Simulation summary

RuReO4 (space group P2/c, monoclinic) | DFT-r2SCAN | total magnetic moment per atom 0.17 μ_B/atom
K2NaFeF6 double perovskite | DFT-PBE | total magnetic moment per atom 0.00 μ_B/atom